Simulation summary

- W5Mo (#123), (101) facet, 12.0 Å thick: MS0 average DOS within approximately ±0.2 eV of the Fermi level 0.676 states/eV per atom
- Rh2Sn3 (P63/mmc), (11-20) surface, 8.3 Å film: HSE12s average DOS within approximately ±0.2 eV of the Fermi level 0.445 states/eV per atom